{"formula": "near-interface Ge vacancy in SiO2/Si0.75Ge0.25(110) (Si0.75Ge0.25 pseudomorphic to Si)", "case": "4.6 Å into the Si0.75Ge0.25 from interface 2, site bonded to 4 Si", "xc": "r2SCAN", "remark": "one site in one model; one charge is only metastable; a nearby site is lower; a lower state of another sort isn't counted; includes a wider rearrangement of the stack; the carrier is trapped on other atoms nearby; its rebonding leaves an atom further out short of a bond; the same calculation in HSE06 missed its lab check", "ε(0/-1) − E_VBM, Si0.75Ge0.25 [eV]": 1.60, "ε(-1/-2) − E_VBM, Si0.75Ge0.25 [eV]": -1.32}